{"formula": "tetragonal HgMoNi₂", "sg": "P4/mmm", "xc": "HSE06", "average DOS within approximately ±0.4 eV of the Fermi level [states/eV per atom]": 0.543, "Hill shear modulus [GPa]": 63.86, "VRH Young's modulus [GPa]": 171.4, "C11 [GPa]": 291.0, "C12 [GPa]": 135.6, "C13 [GPa]": 142.8}